At the r2SCAN meta-GGA level, CsCuO2 (Cmcm) shows a mass-specific isochoric heat capacity at 298 K of 0.351 kJ/(kg K). At the r²SCAN+rVV10 level, chalcostibite copper antimony disulphide shows a mass-specific isochoric heat capacity at 298 K of 0.370 kJ/(kg K). According to r2SCAN meta-GGA, ZnAl<sub>2</sub>Se<sub>4</sub> (zinc aluminum selenide) (Fd-3m, No. 227) has a mass-specific isochoric heat capacity at 298 K of 0.371 kJ/(kg K). According to r²SCAN+U, MnFeF<sub>5</sub> (C2/c, No. 15) has a mass-specific isochoric heat capacity at 298 K of 0.723 kJ/(kg K). According to r²SCAN+rVV10, TlGeI<sub>3</sub> (Pnma, No. 62) has a mass-specific isochoric heat capacity at 298 K of 0.187 kJ/(kg K). At the r2SCAN meta-GGA level, MgZrRhAl (F-43m, No. 216) shows a mass-specific isochoric heat capacity at 298 K of 0.368 kJ/(kg K). At the r2SCAN meta-GGA level, NaSbO2 (C2/c) shows a mass-specific isochoric heat capacity at 298 K of 0.472 kJ/(kg K). According to r²SCAN+U, BaCaFe4O8 (P-31m) has a mass-specific isochoric heat capacity at 298 K of 0.517 kJ/(kg K). At the r2SCAN meta-GGA level, Ba3In2(PO4)4 (P21/c) shows a mass-specific isochoric heat capacity at 298 K of 0.420 kJ/(kg K). According to r²SCAN+rVV10, AgPb2Br5 (C2/c) has a mass-specific isochoric heat capacity at 298 K of 0.213 kJ/(kg K). According to r²SCAN+rVV10, BaY<sub>2</sub>S<sub>4</sub> (Cmcm, No. 63) has a mass-specific isochoric heat capacity at 298 K of 0.366 kJ/(kg K). At the r2SCAN meta-GGA level, ErCuS2 (Pnma) shows a mass-specific isochoric heat capacity at 298 K of 0.314 kJ/(kg K).